DFT results

Calculations on an O atom (bonded to 1 In and 2 Ga; to 2 In and 1 Ga without the defect; 2.04 Å from the defect) at an O vacancy (charge +2; the missing O was bonded to 1 In and 2 Ga; nearest metals Ga at 2.3 Å, Ga at 2.4 Å, In at 2.4 Å, Ga at 3.1 Å and Ga at 3.1 Å) in amorphous InGaO_x (In/Ga = 2/1) with HSE06 on r²SCAN geometries (remark: such values missed their lab check; a learned potential made the glass; the structure isn't a minimum in HSE06; includes a lasting rearrangement of the glass) yield a ¹⁷O quadrupole coupling constant (C_Q) of 5.30 MHz. With LC-ωPBE-D3(BJ)/SMD//B3LYP-D4 with no outer waters, we obtain for the aqueous conversion of [Fe(C2H8N2)(H2O)4]²⁺ (octahedral, quintet, ligand bound by 2 amine N) to [Fe(C2H8N2)(H2O)5]²⁺ (octahedral, quintet, ligand bound by 1 amine N) (balanced by liquid water; ligand, in any protonation state: ethylenediamine) (remark: not checked against measurements) a ΔG⦵ at 25 °C of 41.0 kJ mol⁻¹. Calculations on bulk ZnO (P63mc) in which calcium occupies 6.25% of the zinc positions (impurity density 2.6×10²¹ cm⁻³) (periodic neutral impurities, r2SCAN lattice of the undoped host, spin-orbit coupling neglected) with LAK on r²SCAN geometries (remark: not checked against measurements) yield a free-carrier-to-dopant ratio n$_{free}$/N$_{dop}$ (carriers in host bands) of 0.00. Calculations on LuAgSi (P-62m, hexagonal) (r²SCAN geometry) with LAK yield a ballistic conductance per unit area across the (0001) plane of 0.114 ×10¹⁵ S/m², a ballistic conductance per unit area across the (10-10) plane of 0.0697 ×10¹⁵ S/m², a ballistic conductance per unit area across the (11-20) plane of 0.0683 ×10¹⁵ S/m² and a ballistic conductance per unit area across the (10-11) plane of 0.106 ×10¹⁵ S/m². With HSE06 on r²SCAN geometries, we obtain for an O atom (bonded to 3 In and 1 Zn; 3.01 Å from the defect) at interstitial H (charge +1; as a hydroxyl; nearest metals In at 2.6 Å, In at 2.6 Å, In at 2.7 Å, Ga at 2.8 Å and Ga at 2.9 Å) in a-In–Ga–Zn–O with cation ratio In:Ga:Zn = 3:1:2 (remark: such values missed their lab check; a learned potential made the glass) a ¹⁷O quadrupole coupling constant (C_Q) of 2.42 MHz. With transition-state theory on HSE06-D3(BJ)//r²SCAN+rVV10, we obtain for tetrakis(dimethylamido)hafnium adsorbed on a full inhibitor layer of aniline (bound by aniline + OH* → C6H6N* + H2O; 3.9 per nm²) on a-Ta$_{2}$O$_{5}$ slab with 4.7 surface OH per nm² (cell footprint 1.27 nm², gas pressure set to 10 Pa) (remark: not checked against measurements; one patch of a glass that a learned potential made; the slab has a lower form; with estimated vibrations) a log10(equilibrium coverage) of the molecularly adsorbed species at 250 °C, as a fraction of sites and with reactions neglected of -8.2. With r²SCAN+rVV10, we obtain for the reaction O-TaCl4* + BEt3 → O-TaEtCl3* + BEt2Cl (ligand swap with a co-reactant; following O-H* + TaCl5 → O-TaCl4* + HCl; the grafted Ta is bonded to one O and one OH of the surface) on α-cristobalite SiO$_{2}$(101) with 4.9 Q3 silanols (single Si-OH) per nm² (1.63 nm² simulation cell) a Bader charge on the reacting Ta atom in the transition state of 2.68 e, a Bader charge on the reacting Cl atom in the transition state of -0.67 e, a Bader charge on the reacting B atom in the transition state of 1.95 e and a Bader charge on the reacting C atom in the transition state of -0.50 e. Calculations on the gas-phase reaction ZrCl3(NEt2) → ZrCl3 + NEt2 with PBE0-D3(BJ) (remark: not checked against measurements) yield a BDE_298 of 365.8 kJ mol⁻¹ and a reaction entropy at a temperature of 298 K and a pressure of 1 bar of 180 J/(mol K). Calculations on the P$_{O}$ defect in monoclinic HfO$_{2}$ (O site with CN = 3, charge q = +5, P off-site after optimization, akin to a close interstitial–vacancy pair) with DFT (r2SCAN) yield an on-site spring constant k$_{min}$ of phosphorus in the most compliant direction of 35.7 eV/Å², a middle eigenvalue of the on-site force-constant matrix of P of 39.5 eV/Å² and an on-site IFC of P (stiffest axis) of 48.6 eV/Å². With PBEsol at r²SCAN's lattice, we obtain for the Li$_{Ga}$–N$_{O}$ center in monoclinic Ga$_{2}$O$_{3}$ (charge 0, at a 6-fold site of Ga and a 3-fold site of O, C1 symmetry, local vibrational mode: the only one, mainly a stretch of O-N) (remark: its lab check passed, but had no case like this) a harmonic vibrational frequency of 1089 1/cm. Calculations on a Ga atom (neighbours O at 1.83, 1.88, 2.03 and 2.03 Å; H at 1.72 Å; nearest metal Ga at 2.84 Å; 1.72 Å from the defect) at an O vacancy holding one H (charge 0; as H on metal; the missing O was bonded to 3 Ga; nearest metals Ga at 1.7 Å, Ga at 1.9 Å, Ga at 2.2 Å, Zn at 3.1 Å and Ga at 3.1 Å) in amorphous Ga-Zn oxide (Ga:Zn = 2:1) with HSE06 on r²SCAN geometries (remark: a learned potential made the glass; this form is never the stable one in HSE06) yield a s-projected atomic spin population (PAW sphere) of 0.023 electrons, a p-projected spin density integrated over the atomic PAW sphere of 0.037 electrons and a local d spin magnetization in the PAW sphere of 0.009 electrons. Calculations on a Si dangling bond back-bonded to two O atoms and one Si atom near the SiO$_{2}$/Si$_{0.75}$Ge$_{0.25}$(110) interface (Si$_{0.75}$Ge$_{0.25}$ strained to Si) (1.4 Å into the amorphous SiO2 from interface 1, total charge +1, reaction: Si-H + H in a bond of the channel → bare Si + H2) with hybrid DFT (HSE06) (remark: one path at one site in one model; this method missed its lab check) yield an initial-state energy relative to an isolated neutral dangling bond, gas-phase H$_{2}$ and a hole at the valence-band maximum of Si$_{0.75}$Ge$_{0.25}$ of -0.59 eV, a transition-state energy relative to an isolated neutral dangling bond, gas-phase H$_{2}$ and a hole at the valence-band maximum of Si$_{0.75}$Ge$_{0.25}$ of 0.84 eV and an energy of the reaction end point, taking the isolated charge-neutral dangling bond plus H$_{2}$(g) plus a hole at the Si$_{0.75}$Ge$_{0.25}$ VBM as zero of -0.38 eV.